Simulation summary

β-SiC, Ag dopant on a C site, charge state +3 by PBEsol (partly with r2SCAN force constants) + T-matrix (remark: not checked against measurements; the defect's scattering is probably a little low; a charged defect's resonance can depend on the cell's size; from a small supercell, whose images affect the defect strongly) → lowest resonance frequency of phonon scattering from scattering phase shifts, sharp and broad resonances alike 2.0 THz
ZnInGaO4 [R3m], As dopant on a Ga site, modeled as ordered, uncharged defect by PBEsol (partly with r2SCAN force constants) + T-matrix (remark: not checked against measurements; the real, disordered material conducts heat much less well) → lowest resonance frequency of phonon scattering from scattering phase shifts, sharp and broad resonances alike 2.2 THz
monoclinic Ga2O3, vacancy on the Ga sublattice, charge state -3, on the octahedral gallium site by HSE06 (partly with r2SCAN force constants) + T-matrix (remark: not checked against measurements; the defect's scattering is probably a little low; a charged defect's resonance can depend on the cell's size; a lower structure may have been missed; this charge state may not be the stable one) → lowest resonance frequency of phonon scattering from scattering phase shifts, sharp and broad resonances alike 3.2 THz